Calculated properties

CaAg$_{3}$Zn$_{8}$ (space group #156) by r2SCAN -> lightness (L*) 86, CIELAB a* 1, b* -1, metric chroma C*$_{ab}$ 1
Ag$_{2}$VF$_{8}$ (space group #12) by r2SCAN+rVV10 -> calculated density 4.77 g cm⁻³